Sn4PtS8Se2 (Cm, #8), P_Se (site 2 of 2), 1 out of 4; r²SCAN+D3(BJ); net spin magnetic moment per cell 1 μB; largest atomic spin magnetic moment 0.403 μB